Simulation summary

- Zr₂S₃Se, freestanding sheet: HSE theoretical smallest direct gap 1.707 eV, harmonic average of the effective mass of holes over crystal directions 0.245 m0
- MnZnGa4O8 in F-43m: r²SCAN magnetic moment per atom 0.4 μB per atom